MgN2Zr (I41/amd) by Boltzmann equation in r²SCAN+rVV10 -> relative coherence contribution to the lattice thermal conductivity at room temperature (BTE, r2SCAN) 3.25 %, lattice thermal conductivity anisotropy ratio κ_max/κ_min at room temperature (BTE, r2SCAN) 1.25, κ_lat along the lowest-conductivity axis (T = 300 K, r2SCAN+rVV10) 11.6 W/m·K, mean fractional phonon linewidth at room temperature from r²SCAN Boltzmann transport calculations 1.65 %, directionally averaged lattice thermal conductivity κL at room temperature from the r2SCAN phonon BTE 13.54 W/m·K
C3In2N6 (R-3c) by HSE06 -> calculated minimum direct band gap 3.37 eV
LaSi8Sr3 (P-4m2) by r²SCAN -> atomic volume 22.6 A^3/atom
CoSSb (P213) by a model fitted to full electron-phonon transport (PBEsol, on bands fitted to HSE06's, with spin-orbit coupling) -> optimal orientation-averaged p-type S²σ from a model fitted to full e-ph matrix elements 51 μW/(cm K²)
STi (P-6m2) by r²SCAN -> density 4.47 g/cm³, formation energy with respect to competing phases -125 meV/atom, atomization energy per atom 5.45 eV atom⁻¹, electronic density of states at the Fermi level N(EF) 0.15 per eV per atom [expt.: STi (P63/mmc): density = 4.57 g/cm³ (x-ray)]
Pt2Sc2O7 (Fd-3m) by Boltzmann equation in r²SCAN -> relative coherence contribution to the lattice thermal conductivity at room temperature (BTE, r2SCAN) 3.00 %, lattice thermal conductivity anisotropy ratio κ_max/κ_min at room temperature (BTE, r2SCAN) 1.00, lattice thermal conductivity along the least conductive direction at room temperature (BTE, r2SCAN) 16.65 W/m·K, mean phonon Γ/ω (r2SCAN, 300 K) 1.9 %, avg. lattice thermal conductivity (LTC) at room temperature with the r2SCAN meta-GGA 16.65 W/m·K
As4BeCdGe2 (I-42m) by r²SCAN+rVV10 -> atomic volume 22.1 A^3/atom
ErH6Ni5 (P3m1) by r²SCAN -> density 8.08 g/cm³, formation energy with respect to competing phases 93 meV/atom, electronic density of states at the Fermi level N(EF) 0.41 per eV per atom
Cs2In4O7(11-20) surface (P-31m) by r²SCAN+rVV10 -> surface energy γ 0.99 J/m^2
CdCu2S4Sn (Pmn21) by r²SCAN+rVV10 -> atomic volume 20.9 A^3/atom
α-NbPd3 by r²SCAN -> density 11.21 g/cm³, formation energy with respect to competing phases -41 meV/atom, atomization energy per atom 5.12 eV atom⁻¹, electronic density of states at the Fermi level N(EF) 0.46 per eV per atom
BeCd4Se5 (I-4) by r²SCAN+rVV10 -> net magnetic moment μ 0.00 μ_B/atom
BCo4Y(10-12) surface (P6/mmm) by r²SCAN -> workfunction 4.15 eV
Fe3Ni2(105) surface (P4/mmm) by r²SCAN -> surface energy γ 2.36 J/m^2
CuZn3InS5 (P1) by r²SCAN's bands fitted to HSE06's (with spin-orbit coupling) -> HSE06+SOC band gap of the bands used 2.18 eV
CaWO4 (I41/a) by r²SCAN -> electronic dielectric permittivity εel (r2SCAN meta-GGA) 3.66 [expt.: electronic permittivity = 3.65 (scheelite, in the basal plane)]
PPd5Sb (P4/mmm) by r²SCAN, for the best-conducting or the mean polarisation (remark: above a zero of ε1 at 1.43 eV that is too damped to count) -> energy ħω_pl of the lowest plasma resonance (highest-conductivity or mean polarisation) 16.72 eV
CdMg4Se5 (I-4) by r²SCAN -> density 3.75 g/cm³, formation energy with respect to competing phases 5 meV/atom, atomization energy per atom 3.38 eV atom⁻¹
YAu6Si2 (P4/mmm) by r²SCAN -> electrical resistivity at 300 K 24.0 μΩ-cm
InP by r²SCAN -> largest principal value of the r2SCAN BTE lattice thermal conductivity tensor at room temperature 74.32 W/m·K
Bi3Ca4 (I-43d) by r²SCAN -> modulus of rigidity 18 GPa, Young's modulus 46 GPa
Mn2P2Ra (I4/mmm), temperature: 300, mass of: P, mass: 74.9 by Boltzmann equation in r²SCAN, with P's mass set to 74.9 (remark: without scattering by spins) -> Tr(κph)/3 at room temperature from the phonon Boltzmann equation at the r2SCAN level, with one atomic species assigned a different mass 4.74 W/m·K, largest eigenvalue of κ_lat (r2SCAN, phonon BTE, T = 300 K, one element's mass altered) 5.67 W/m·K, lowest directional κL at room temperature (r2SCAN, phonon BTE, mass of one element altered) 2.89 W/m·K, r2SCAN-BTE phonon thermal conductivity anisotropy factor (highest/lowest direction) at room temperature after changing the atomic mass of one element 1.96, direction-averaged κL at room temperature without isotope scattering (r2SCAN phonon BTE, modified atomic mass for one element) 4.74 W/m·K, lattice thermal conductivity along the a axis at room temperature from the Boltzmann transport equation in r2SCAN with the atomic mass of one element changed 5.67 W/m·K
chalcopyrite-type GeP2Zn by a fit to the RPA's screening (on r²SCAN's bands) -> inverse screening length 1.25 Å⁻¹
CN (Pnnm) by Slack's formula on r²SCAN's elastic constants -> lattice thermal conductivity at room temperature from the Slack model 320.3 W/m·K